Computed values

## defect chalcopyrite CdIn2Se4 (I-4)
PET-MAD-S 1.6 (machine-learned potential) results
ΔE relative to I-42m: -3.42 meV atom⁻¹